Simulation summary

formula, system, theory, remark, result
CHC(O)CHC(CH)O + O → CHC(O)CC(CH)O + OH reaction with all species adsorbed on Ir(100), -, optB88-vdW//rev-vdW-DF2, not checked against measurements, reaction energy with each species adsorbed separately -0.45 eV
β-Si3N4(0001) with 6.0 NH2 and 6.0 NH per nm², "reaction N-AlEt2* + NH3 + NH3 → N-AlEt(NH2)* + C2H6 + NH3 (co-reactant's ligand exchange; following N-H* + AlEt3 → N-AlEt2* + C2H6; the grafted Al is bonded to one N and two NH2 of the surface), 1.50 nm² cell", RPBE//r²SCAN+rVV10, not checked against measurements, "energy of the separated products relative to the separated reactants -1.36 eV; final-state energy with the by-product desorbed, referenced to the isolated reactants (best site found) -1.45 eV; pre-desorption reaction energy E_rxn (vs. separated reactants) -1.19 eV; desorption energy of the two gas-phase products -0.18 eV"
reaction Hf(CH3O)(MeCp)2* → Hf(CH3O)(MeCp)* + (MeCp)* on Hf/N-terminated HfN(100), -, optB88-vdW//rev-vdW-DF2, this method puts whole depositions too far uphill, reaction energy with each species adsorbed separately -0.59 eV
a-WO3, "reaction W-O + HBr → W-Br + H-O of one molecule with one W-O bond, one site picked for a low-lying product, d(W–O) = 1.76 Å, ∠W–O–W = 126°, attacked W bound to 5 O, leaving O to 2 W", PBE0-D3(BJ) on r²SCAN+rVV10 geometries, "the same calculation in r2SCAN+rVV10 missed its lab check on reaction energies; a learned potential made the glass; its cells are open ones, with large voids; the search is unsure in glasses with a metal; the molecule splits at another bond first", "ΔrE relative to the infinitely separated molecule and glass, negative if exoergic -1.02 eV"
CH3N(CH2)CH2CH2N(CH3)CH3* dissociation to CH3N(CH3)CH2CH2NCH3* + CH2* on NiAl(100)-Al, -, optB88-vdW//rev-vdW-DF2, not checked against measurements, reaction energy with each species adsorbed separately -1.16 eV
reaction Al(acac)(CH3)* → Al(acac)* + CH3* on Al/Cu-terminated η2-CuAl(001) (axes b < c < a), acac: acetylacetonate, RPBE//rev-vdW-DF2, this method puts whole depositions too far uphill, reaction energy with each species adsorbed separately 0.71 eV
H-terminated Si(110) (one H per surface Si atom), "etch step (*Si)(*SiH)2SiH + F2(g) → (*Si)(*SiH)SiHF + *SiHF (F2 breaking the Si-Si chain bond), cell area 1.25 nm²", rev-vdW-DF2//r²SCAN+rVV10, not checked against measurements; the molecule's second half may instead land elsewhere or escape, ΔE_rxn from isolated reactants to product -6.50 eV
N2O* dissociation into N2* + O* on the Ru(0001) surface at an acac coverage of 2.5 nm⁻², "1.59 nm² cell, acac: acetylacetonate", RPBE//rev-vdW-DF2, not checked against measurements, reaction energy with each species adsorbed separately -2.93 eV
otherwise H-covered Si(001)-2×1 with rebonded SB steps, "reaction Cl* + H* → HCl(g) (recombinative desorption) at the two atoms of the upper terrace's last dimer (Si-Cl and Ge-H), 4.73 nm² cell", RPBE//r²SCAN+rVV10, not checked against measurements, "reaction energy ΔEr to the isolated products 2.05 eV; ΔE_rxn (adsorbed products, before desorption) 2.04 eV; E_des (product) 0.02 eV"
"AlN(0001) with 3/4 ML F, relative to top-layer Al", "etch step *AlF2 + *N + HF(g) + H2O(g) → *AlF2-F + *N-H + H2O(g) (HF splitting its H-F bond over AlF2 and N, with H2O as the proton's relay), cell area 1.00 nm²", RPBE//r²SCAN+rVV10, not checked against measurements; other bonds change too; the polar slab has an unscreened field; the product isn't quite the equation's, energy of the separated products relative to the separated reactants 0.46 eV; energy change on forming the adsorbed products from the separated reactants -1.30 eV; energy required to desorb the volatile reaction product 1.76 eV
the reaction SiN(C(CH3)(NCH(CH3)2))(CH(CH3)2)* → iPr-amd* + Si* on Co/Si-terminated CoSi2(110), "iPr-amd: N,N'-diisopropylacetamidinate", RPBE//rev-vdW-DF2, not checked against measurements, reaction energy with each species adsorbed separately 0.54 eV
"amorphous Si2N2O surface bearing 1.7 NH2 groups, 3.4 OH groups and 3.4 NH groups per square nanometer", "etch step (*N)(*O)2Si(OH) + H2O(g) → (*O)2Si(OH)2 + *NH (H2O breaking the Si-N back bond), surface Si with pre-reaction bonds to O of 1.62, 1.63 and 1.63 Å and to N of 1.71 Å, of which the 1.71 Å one breaks, lateral cell area 1.18 nm²", HSE06-D3(BJ)//r²SCAN+rVV10, "not checked against measurements; its edge-sharing tetrahedra may be unusually reactive; one patch of a glass that a learned potential made; one site of one small amorphous model; the surface is metastable, as it has a lower form", ΔE_rxn from isolated reactants to product -0.22 eV
the reaction Ni(PF3)2* → Ni(PF3)* + PF3* on Ni-terminated δ-Ni2Si(100) (axes b < a < c), -, RPBE//rev-vdW-DF2, this method puts whole depositions too far uphill, reaction energy with each species adsorbed separately -1.20 eV
"loss of one H atom from adsorbed PH3 to the surface, forming PH2* and H*, on Si-terminated Mo5Si3(110)", -, RPBE//rev-vdW-DF2, not checked against measurements, reaction energy with each species adsorbed separately -0.96 eV
a-HfAl2O5, "reaction Hf-O + H2 → Hf-H + H-O of one molecule with one Hf-O bond, at one representative 2.11 Å Hf–O bond, attacked Hf coordinated by 7 O, leaving O by 2 Al and 1 Hf at 100° and 101° to that bond", PBE0-D3(BJ) on r²SCAN+rVV10 geometries, the same calculation in r2SCAN+rVV10 missed its lab check on reaction energies; a learned potential made the glass; other bonds change too; the search is unsure in glasses with a metal; the attacked bond doesn't fully break, "ΔrE relative to the infinitely separated molecule and glass, negative if exoergic 2.07 eV"
the reaction CH3CH(CH2)NC(CH3)NCH(CH3)CH3* → CH3CH(CH2)NC(CH2)NCH(CH3)CH3* + H* on Ni/Si-terminated NiSi(010) (axes b < a < c), -, optB88-vdW//rev-vdW-DF2, not checked against measurements; the surface itself rearranges, reaction energy with each species adsorbed separately -0.16 eV
hydrogen transfer from adsorbed Ta(CH3)2(NH3)Cl2 to the N-terminated ε-TaN(10-11) surface to form adsorbed Ta(CH3)2(NH2)Cl2, -, RPBE//rev-vdW-DF2, this method puts whole depositions too far uphill; a bond is so stretched that an adsorbate may be little more than its pieces, reaction energy with each species adsorbed separately -0.82 eV
CH3NC(CH3)NCH2 + O → CH3NC(CH3)NCH + OH reaction with all species adsorbed on Cu(111), -, r²SCAN+rVV10//rev-vdW-DF2, not checked against measurements, reaction energy with each species adsorbed separately -0.06 eV
a-ZrO2, "reaction Zr-O + CH3OH → Zr-OCH3 + H-O of one molecule with one Zr-O bond, for cleavage of one 2.01 Å bond selected for a low transition-state energy, where the attacked Zr has 7 O neighbors and the departing O has 2 Zr neighbors, with an Zr–O–Zr angle of 150°", rev-vdW-DF2 on r²SCAN+rVV10 geometries, the same calculation in r2SCAN+rVV10 missed its lab check on reaction energies; a learned potential made the glass; other bonds change too; the search is unsure in glasses with a metal; the molecule falls apart with no barrier; includes a lasting rearrangement of the glass, "ΔrE relative to the infinitely separated molecule and glass, negative if exoergic 0.00 eV"
hydroxyl-covered α-Al2O3(0001) surface bearing 15.3 bridging OH groups nm⁻², "reaction O-H* + O-ZrCl3* → (O)2ZrCl2* + HCl (later ligand exchange; following O-H* + ZrCl4 → O-ZrCl3* + HCl; the grafted Zr is bonded to one O and two OH of the surface), 1.37 nm² supercell", ωB97M-V//r²SCAN+rVV10, not checked against measurements, reaction energy to separated products at the most favourable site found 1.56 eV
the reaction Al(N(CH3)2)2I* → Al(N(CH3)2)I* + N(CH3)2* on Al-terminated D023-ZrAl3(110), -, optB88-vdW//rev-vdW-DF2, this method puts whole depositions too far uphill, reaction energy with each species adsorbed separately -0.34 eV
"loss of a C atom from CH2C* to the Si/Ti-terminated Ti5Si3(0001) surface, leaving CH2* + C*", -, r²SCAN+rVV10//rev-vdW-DF2, "not checked against measurements; run without spin, with rev-vdW-DF2's change with spin added; the program warned about an electronic state; an adsorbed atom has sunk below the surface", reaction energy with each species adsorbed separately -2.66 eV
H-terminated 4H-SiC(0001) (one H per surface Si atom), "etch step (*C)3Si• + SF4(g) → (*C)3SiF + SF3(g) (the dangling bond taking F from SF4), cell area 0.98 nm²", r²SCAN+rVV10, not checked against measurements; a structure isn't fully relaxed; on the hexagonally stacked one of this polytype's two terraces, energy of the separated products relative to the separated reactants -2.56 eV; energy required to desorb the volatile reaction product 0.24 eV
amorphous SrTiO3, "reaction Sr-O + HCl → Sr-Cl + H-O of one molecule with one Sr-O bond, lowest found in a search over such bonds", PBE0-D3(BJ) on r²SCAN+rVV10 geometries, the same calculation in r2SCAN+rVV10 missed its lab check on reaction energies; a learned potential made the glass; the search is unsure in glasses with a metal; the attacked bond doesn't fully break, "ΔrE relative to the infinitely separated molecule and glass, negative if exoergic -2.13 eV"